{"formula": "substitutional Ta on Al sites at the Σ5 (310)[001] STGB in L1₂ Al3Sc", "case": "solute coverage 0.95 atoms/nm²", "xc": "r²SCAN", "remark": "not checked against measurements", "segregation energy at the most favorable site relative to the corresponding bulk Al3Sc site, negative if segregating [eV]": -1.51}